First-principles data

## LaTcSiN [P4/nmm, tetragonal]
DFT-r2SCAN results
imaginary part of the dielectric constant due to interband transitions at 3 eV: 15
imaginary part of the dielectric constant due to interband transitions at 5 eV: 6.6

## Nb6IrSn [Pm-3]
DFT-r2SCAN results
Nb 4d orbital occupancy per atom: 4.3
centre of gravity of the occupied Nb 4d states with respect to the Fermi energy: -2.28 eV
Ir 5d orbital occupancy per atom: 7.7
centre of gravity of the occupied Ir 5d states with respect to the Fermi energy: -3.51 eV
Sn 5s orbital occupancy per atom: 1.2
centre of gravity of the occupied Sn 5s states with respect to the Fermi energy: -8.84 eV

## Pd2AgBi [P4/mmm, tetragonal]
DFT-r2SCAN results
reflectance at 450 nm: 59 %
reflectance at 550 nm: 61 %
reflectance at 633 nm: 59 %
reflectance at 650 nm: 58 %

## BaCu(SO4)2 [P-1, triclinic]
DFT-r2SCAN results
bulk-to-shear modulus ratio: 1.85
longitudinal speed of sound: 4.77 km s⁻¹
vt: 2.67 km s⁻¹
Debye-averaged speed of sound: 2.98 km s⁻¹
TD: 379 K
minimum lattice thermal conductivity: 1.0 W/(m K)

## La2Pd2Sn [P4/mbm]
DFT-r2SCAN results
elastic stiffness constant C11: 110 GPa
elastic stiffness constant C12: 58.6 GPa
elastic stiffness constant C13: 66.4 GPa
elastic stiffness constant C33: 113 GPa
elastic stiffness constant C44: 34.0 GPa
elastic stiffness constant C66: 33.4 GPa

## PdAu2Ga8 [C2/m, monoclinic]
DFT-r2SCAN results
Bader volume averaged over Pd sites: 19.8 Å3
Bader volume averaged over Au sites: 23.0 Å3
Bader volume averaged over Ga sites: 16.2 Å3

## BaAu2GeS4 [I222, orthorhombic]
DFT-HSE06 results
calculated direct band gap: 1.70 eV
calculated band-gap energy (incl. SOC): 1.50 eV
calculated min. direct gap (incl. SOC): 1.66 eV

## Zr4Al2CN [P-3m1, trigonal]
DFT-r2SCAN results
shear elastic modulus: 98.1 GPa
Young's modulus of elasticity: 238 GPa
Poisson's ratio σ: 0.22
ρ_calc: 5.47 g/cm3
bulk modulus B: 139 GPa
AU: 0.10